0.25 ML O(fcc)/Pt(111)-(2×2), C atom (in C9H15Pt; bonded to 3 H and Pt; 4.4 Å above the adsorbate-free surface's top heavy atom; one of 2 alike) of the adsorbed product of the step Pt(MeCp)Me3 → C9H15Pt* + H* (Pt(MeCp)Me3 dissociates at a C-H bond of the ring's methyl), coverage = 0.94/nm2 by r²SCAN ΔSCF on r²SCAN+rVV10 geometries (remark: not checked against measurements; the program warned about the relaxation's electronic state; the product may have lower forms) -> initial-state part of the C 1s shift (relative to C bonded to 3 H and Pt in gaseous Pt(MeCp)Me3, after adding the adsorbate-free surface's work function) 1.93 eV